DFT results

1. a-InGaZnO (In:Ga:Zn = 1:3:6), Zn atom (bonded to 3 O; to 4 O without the defect; 2.99 Å from the defect) at an O vacancy holding two H (charge +2; as one H on metal and a hydroxyl; the missing O was bonded to 3 In and 1 Zn; nearest metals In at 2.2 Å, In at 2.4 Å, Zn at 2.5 Å, In at 3.1 Å and In at 3.2 Å): HSE06 on r2SCAN geometries (remark: such values missed their lab check; a learned potential made the glass) quadrupole coupling C_Q of ⁶⁷Zn 53.2 MHz
2. amorphous Ga-Zn-O with Ga:Zn = 1:5, Zn atom (bonded to 4 O; 3.08 Å from the defect) at an O vacancy holding one H (charge +1; as H on metal; the missing O was bonded to 4 Zn; nearest metals Zn at 1.9 Å, Zn at 2.0 Å, Zn at 2.0 Å, Zn at 2.4 Å and Zn at 3.1 Å): LAK on r2SCAN geometries (remark: such values missed their lab check; a learned potential made the glass) quadrupole coupling C_Q of ⁶⁷Zn -18.0 MHz
3. amorphous In-Zn-O with In:Zn = 1:5, Zn atom (bonded to 4 O; 3.46 Å from the defect) at an O vacancy (charge 0; the missing O was bonded to 2 In and 2 Zn; nearest metals In at 1.5 Å, Zn at 2.0 Å, In at 2.5 Å, Zn at 2.5 Å and Zn at 3.3 Å): LAK on r2SCAN geometries (remark: such values missed their lab check; a learned potential made the glass; includes a lasting rearrangement of the glass) quadrupole coupling C_Q of ⁶⁷Zn 21.4 MHz
4. amorphous Ga-Zn-O with Ga:Zn = 1:2, Zn atom (with a share of the trapped electrons; neighbours O at 1.95, 1.97 and 2.07 Å; nearest metal Zn at 2.48 Å; 1.73 Å from the defect) at an O vacancy (charge 0; the missing O was bonded to 4 Zn; nearest metals Zn at 1.4 Å, Zn at 1.4 Å, Zn at 1.7 Å, Zn at 3.1 Å and Zn at 3.4 Å): LAK on r2SCAN geometries (remark: such values missed their lab check; a learned potential made the glass) quadrupole coupling C_Q of ⁶⁷Zn 25.0 MHz, field-gradient asymmetry η 0.07
5. amorphous InGaZnO₄ (a-InGaZnO₄), Zn atom (bonded to 4 O; 3.96 Å from the defect) at an O vacancy with one H 2.2 Å away (charge -1; as H on metal; the missing O was bonded to 1 Ga and 2 Zn; the metals nearest to the vacant site are Zn at 1.6 Å, Ga at 1.7 Å, Zn at 1.7 Å, Zn at 2.7 Å and Zn at 3.3 Å): r2SCAN (remark: such values missed their lab check; a learned potential made the glass; it may ionize in a larger cell; metals trap two of the electrons, and in HSE06 such forms are almost never as stable as charge +1) quadrupole coupling C_Q of ⁶⁷Zn 29.2 MHz, field-gradient asymmetry η 0.31
6. amorphous In-Zn-O with In:Zn = 1:2, Zn atom (bonded to 4 O; to 5 O without the defect; 3.70 Å from the defect) at an O vacancy holding one H (charge -1; as H on metal; the missing O was bonded to 3 In and 2 Zn; nearest metals In at 1.8 Å, Zn at 2.1 Å, In at 2.3 Å, In at 2.8 Å and Zn at 2.9 Å): HSE06 on r2SCAN geometries (remark: such values missed their lab check; a learned potential made the glass; it may ionize in a larger cell; metals trap two of the electrons, and in HSE06 such forms are almost never as stable as charge +1) quadrupole coupling C_Q of ⁶⁷Zn -20.4 MHz
7. amorphous In-Zn oxide (In:Zn = 1:1), Zn atom (bonded to 4 O; 2.85 Å from the defect) at interstitial H (charge +1; as a hydroxyl; nearest metals In at 2.6 Å, In at 2.6 Å, In at 2.8 Å, Zn at 2.9 Å and Zn at 3.1 Å): HSE06 on r2SCAN geometries (remark: such values missed their lab check; a learned potential made the glass) quadrupole coupling C_Q of ⁶⁷Zn -15.4 MHz
8. amorphous In-Ga-Zn oxide (In:Ga:Zn = 2:1:1), Zn atom (bonded to 5 O at 1.93 to 2.26 Å), defect-free, quenched sample 8: r2SCAN (remark: such values missed their lab check; a learned potential made the glass) quadrupole coupling C_Q of ⁶⁷Zn 29.7 MHz, field-gradient asymmetry η 0.60